Within RPBE//rev-vdW-DF2, WCl5* → WCl4* + Cl* over Si-terminated tetragonal WSi2(112) in the presence of 3.2 N(CH3)2 per nm² (1.24 nm² cell) (remark: only an estimate, as no saddle converged; the reactant is unbound in this method, so this means little) is found to have an activation barrier from the adsorbed reactant of 0.15 eV.